Computed values

orthorhombic SrGa2O4 (Ama2), substitutional nitrogen on the oxygen site (site 1 of 3), sublattice concentration 1/24 by BLYP+D3(BJ) => total spin moment ms of the cell 1 μ_B, largest local magnetic moment (spin contribution) 0.822 μ_B
monoclinic SbSeO (C2), 2D slab, 4-layer stack by rVV10 => ionization energy 5.00 eV